DFT results

[r2SCAN] Ba2PtIn3 (space group Cm): number of electrons in occupied 5p states per Ba atom = 5.9, centroid of the occupied Ba 5p PDOS (EF = 0) = -13.95 eV, number of electrons in occupied 5d states per Pt atom = 9.2, centroid of the occupied Pt 5d PDOS (EF = 0) = -2.72 eV, number of electrons in occupied 5s states per In atom = 1.4, centroid of the occupied In 5s PDOS (EF = 0) = -5.27 eV
[r2SCAN] Ni3Cu (space group Cmmm): L* = 86, redness (a*) = 0.00, CIELAB yellow-blue coordinate b* = 3, CIE 1976 a,b chroma = 3
[r2SCAN] NiIrCu14 (space group Amm2): net magnetization = 0.00 μ_B/atom
[r2SCAN+rVV10] C8H18N2S (space group P-1): B/G ratio = 1.64, speed of sound (longitudinal) = 3.74 km s⁻¹, transverse wave speed cT = 2.17 km s⁻¹, Debye sound velocity vD = 2.41 km s⁻¹, Debye temperature θD = 351 K, lower limit of lattice thermal conductivity = 1.1 W m-1 K-1